Q: What does r2SCAN give for LiCuGa2Te4 [I-4]?
A: The electronic part of the relative permittivity at the r²SCAN level is 8.83.